Compound	Symmetry	System	Functional	Remark	Result
alpha-Si3N4	P31c	Sb on Si's site, on the 6c site with 4 N neighbours at a mean 1.74 Å	r2SCAN with HSE06 band edges	an unsure finite-size correction; the carriers may be the host's own; a charge may not be stable; the host's gap may be too narrow; this method missed its lab check	(2−/3−) triple acceptor level above the valence band 5.64 eV; (2−/3−) triple acceptor level below the conduction band 0.49 eV
interstitial Ga inside the layer in free-standing monolayer GaS	-	-	dielectric-dependent range-separated hybrid r2SCAN	the defect holds the carrier little better than the perfect sheet does; such values missed their lab check	(2+/1+) double donor level above the valence band -0.12 eV; (2+/1+) double donor level below the conduction band 4.41 eV; vacuum-referenced (+2/+1) charge transition level -7.46 eV
zinc-blende AlAs	-	Sb_Al	DD-RSH-CAM	-	(2+/1+) double donor level above the valence band 1.07 eV; (2+/1+) double donor level below the conduction band 1.17 eV; (1+/0) donor level above the valence band 1.47 eV; (1+/0) donor level below the conduction band 0.76 eV
baddeleyite-type HfO₂	-	Co_Hf, total magnetic moment 4 μB for q = -1 and 3 μB for q = -2	r2SCAN	this method missed its lab check	(1−/2−) double acceptor level above the valence band 1.79 eV; (1−/2−) double acceptor level below the conduction band 2.79 eV